Calculated properties

Formula  Symmetry  Case  Method  Result
SnAl3Nb12  #47  neutral Al on the Nb site (site 2 of 5), 32-atom supercell  r2SCAN  density of states within about 0.4 eV of the Fermi level 0.975 states/eV per atom
ZnCa3Sr  #8  -  r2SCAN  density of states within about 0.4 eV of the Fermi level 1.037 states/eV per atom
Zr2HfB6  #162  -  r2SCAN  density of states within about 0.4 eV of the Fermi level 0.094 states/eV per atom
GaMnGe  #129  substitutional Sn on the Ga site, 1 out of 8  HISS  density of states within about 0.4 eV of the Fermi level 0.272 states/eV per atom; spin polarisation near the Fermi level -2.09 %; largest spin moment on one atom 4.324 μB